Q: What does DFT-PBE give for the (0001) surface of K3P in P63/mmc (15.2 Å film)?
A: The surface formation energy is 0.21 J/m^2.

Task: estimate the DFT-PBEsol result for Mn incorporated on the Ti sublattice (next to 2 C and 4 N) in Ti5CN4 in #87 (x_Mn = 20%).
Answer: average DOS within approximately ±0.4 eV of the Fermi level 0.486 states/eV per atom, spin polarization ratio near the Fermi energy 14.07 %, total spin magnetic moment of the cell 3.095 μ_B and largest atomic spin magnetic moment 2.706 μ_B

Q: What does DFT-PBE give for S incorporated on the Br sublattice in PbFCl-type GdOBr in #129 (1/8 substitution)?
A: The unit-cell parameter a is 3.903 Å, the lattice parameter c is 8.969 Å, the average distance from the dopant site to its 18 nearest neighbors is 3.746 Å and the relative change in mean atomic volume is -1.702 %.

Task: estimate the r2SCAN+D3(BJ) result for a sheet of As2Se3 in #12 (2 layers thick).
Answer: VBM depth below vacuum 5.23 eV

Task: estimate the PET-OMat-S (machine-learned potential) result for a neutral Ta-site vacancy in MgTaNbO6 in #102 (36-atom supercell, elemental reference states).
Answer: defect formation enthalpy ΔH_f 17.04 eV

Task: estimate the r2SCAN+D3(BJ) result for As incorporated on the O sublattice (site 3 of 3) in Sn3GeO8 in #71 (1/16 substitution) (remark: doubtful).
Answer: total spin magnetic moment of the cell 0.406 μ_B and largest atomic spin magnetic moment 0.061 μ_B

Q: What does DFT (LDA) give for a sheet of CdCl2-type CoCl2 (4 layers thick)?
A: The net spin moment is 1.00 Bohr magnetons per atom.

Task: estimate the WC result for the (100) surface of Ca2Au2Pb in #127 (4.0 Å slab).
Answer: calculated E_g 0.00 eV

Q: What does r2SCAN+D3(BJ) give for CdI2-type MgI2 in P-3m1?
A: The unit-cell parameter a is 4.149 Å, the lattice parameter c is 6.899 Å, the ρ_calc is 4.490 g cm⁻³, the mean NN distance is 2.917 Å and the mean interlayer distance is 6.899 Å.
In experiments on it, a = 4.148, c = 6.894 Å (hexagonal) and the density is 4.43 g/cm³ (hexagonal).

Task: estimate the DFT-PBE result for Ta3Ru5B2 in #127.
Answer: unit-cell parameter a 9.446 Å and lattice parameter c 3.009 Å

Task: estimate the DFT (LDA) result for a neutral Mg-site vacancy (site 5 of 7) in Mg14HfSn in #38 (32-atom supercell, elemental reference states) (remark: doubtful: it includes the strain energy of another functional's geometry).
Answer: defect formation enthalpy ΔH_f 1.19 eV

Q: What does WC give for the (10-10) surface of PtTe2 in P-3m1 (3.5 Å film)?
A: The VBM depth below vacuum is 4.86 eV.